Calculated properties

Calculations on the reaction HfCp(NH)* + H* → Hf(NH)* + CpH* on Hf/N-terminated HfN(100) with rev-vdW-DF2 (remark: this method missed its lab check; the saddle is only one stage's, and another may be higher; DFT didn't follow the whole path) yield a transition-state energy relative to the separately adsorbed reactants of 1.89 eV.
Calculations on the reaction CuCl* + Al* → AlCl* + Cu* on Al/Cu-terminated η2-CuAl(001) (axes b < c < a) with optB88-vdW//rev-vdW-DF2 (remark: the same calculation in rev-vdW-DF2 missed its lab check; the saddle is only one stage's, and another may be higher; DFT didn't follow the whole path) yield a transition-state energy relative to the separately adsorbed reactants of 0.71 eV.
With RPBE//rev-vdW-DF2, we obtain for the reaction SiH4* + I* → SiH3* + HI* on Si-terminated Mo5Si3(110) (remark: the barrier may be too low, as DFT didn't follow the whole path; a much lower path may exist) a transition-state energy relative to the separately adsorbed reactants of 2.19 eV.
With optB88-vdW//rev-vdW-DF2, we obtain for the surface reaction WO(C$_{2}$H$_{5}$)F$_{3}$* + H* ⟶ WOF$_{3}$* + C$_{2}$H$_{6}$* on the W(110) slab (remark: the same calculation in rev-vdW-DF2 missed its lab check) a transition-state energy relative to the separately adsorbed reactants of 1.12 eV.
Calculations on the Langmuir–Hinshelwood step cyclo[CCCHCHCHCH](a) + O(a) → cyclo[CCCCHCHCH](a) + OH(a) over Rh(100) with rev-vdW-DF2 (remark: this method missed its lab check) yield a transition-state energy relative to the separately adsorbed reactants of 1.21 eV.
Calculations on the Langmuir–Hinshelwood step cyclo[CCH$_{2}$CH$_{2}$CHCCHCH$_{2}$CH](a) + O(a) → cyclo[CCHCH$_{2}$CHCCHCH$_{2}$CH](a) + OH(a) over Pt(111) with rev-vdW-DF2 (remark: this method missed its lab check) yield a transition-state energy relative to the separately adsorbed reactants of 1.40 eV.
With r2SCAN+rVV10//rev-vdW-DF2, we obtain for the reaction MoH2Cp2* + O* → MoH2(cyclo[CCHCHCHCH])(Cp)* + OH* on Mo(321) precovered with 10.8 O per nm² (surface cell area 1.67 nm²) (remark: the same calculation in rev-vdW-DF2 missed its lab check on clean surfaces' barriers; an adsorbate's ring lies on the surface, and has nearly left its metal; an adsorbed state may be short-lived; it may split as it lands; the barrier may be far too high, as the path may not begin at the reactant's lowest pose) a transition-state energy relative to the separately adsorbed reactants of 2.26 eV.
Calculations on the reaction MoCpN* + H* → MoN* + CpH* on Mo/N-terminated β-Mo2N(001) with r2SCAN+rVV10//rev-vdW-DF2 (remark: the same calculation in rev-vdW-DF2 missed its lab check; only an estimate, as no saddle converged) yield a transition-state energy relative to the separately adsorbed reactants of 2.73 eV.
Calculations on the surface reaction Al(CH3)2ClF* + RuF4* ⟶ Ru(CH3)F4* + Al(CH3)ClF* on the Al/Ru-terminated RuAl(110) slab with r2SCAN+rVV10//rev-vdW-DF2 (remark: the same calculation in rev-vdW-DF2 missed its lab check; an adsorbate has partly split; the energy of spin polarization is rev-vdW-DF2's; only an estimate, as no saddle converged; the slab's lower magnetic state isn't used; further bonds break past the saddle) yield a transition-state energy relative to the separately adsorbed reactants of 1.07 eV.
With RPBE//rev-vdW-DF2, we obtain for Ni(tmeda)Cl$_{2}$(ads) + AlI$_{2}$(ads) → Ni(tmeda)Cl(ads) + AlClI$_{2}$(ads) on NiAl(100) with Al termination (tmeda: tetramethylethylenediamine) (remark: an adsorbate has partly split; the barrier may be far too high, as the path may not begin at the reactant's lowest pose; only an estimate, as no saddle converged; further bonds break past the saddle) a transition-state energy relative to the separately adsorbed reactants of 0.72 eV.
Calculations on the reaction Ir(EtCp)(cod)* + O* → Ir(EtCp)* + cyclo[CH(O)CH2CH2CHCHCH2CH2CH]* on Ir(211) (cod: 1,5-cyclooctadiene) with rev-vdW-DF2 (remark: this method missed its lab check; an adsorbate's ring lies on the surface, and has nearly left its metal; the barrier may be far too high, as the path may not begin at the reactant's lowest pose; only an estimate, as no saddle converged) yield a transition-state energy relative to the separately adsorbed reactants of 2.76 eV.
Calculations on the reaction CuCl* + H* → Cu* + HCl* on Al/Cu-terminated θ-CuAl2(101) with optB88-vdW//rev-vdW-DF2 (remark: the same calculation in rev-vdW-DF2 missed its lab check; the saddle is only one stage's, and another may be higher; DFT didn't follow the whole path) yield a transition-state energy relative to the separately adsorbed reactants of 1.61 eV.